Calculations on the gas-phase reaction SnCl4(NH3) → SnCl4 + NH3 with a collision-limit estimate on ωB97M(2)//PBE0-D3(BJ) (remark: not checked against measurements) yield a log10 of an upper bound on the high-pressure rate constant in s⁻¹ (200 °C) of 10.4, a log10 of an upper bound on the high-pressure rate constant in s⁻¹ (300 °C) of 11.5 and a log10 of an upper bound on the high-pressure rate constant in s⁻¹ (400 °C) of 12.2.